Computed values

According to r2SCAN, Ba2Rh3IrO12 [R3m] has a mean Bader basin volume (Ba) of 27.4 Å³, a mean Bader basin volume (Rh) of 10.4 Å³, a mean Bader basin volume (Ir) of 10.5 Å³ and a mean Bader basin volume (O) of 12.8 Å³.
At the r2SCAN level, Hf2NiCu3 [P4mm] shows a magnetic moment of 0.04 μB/atom.